CaLa2Ag2Al7 (No. 160) was studied in r2SCAN+rVV10 (remark: doubtful: it includes the strain energy of another functional's geometry), where its energy of mixing ΔE_mix (reference states: Ca3Ag2Al7 and La3Ag2Al7, both in space group R-3m) equals 4.223 meV atom⁻¹.
Within optB88-vdW, Ca2LaAg2Al7 (No. 166) (remark: doubtful: it includes the strain energy of another functional's geometry) is found to have an energy of mixing ΔE_mix (reference states: Ca3Ag2Al7 and La3Ag2Al7, both in space group R-3m) of -2.502 meV atom⁻¹.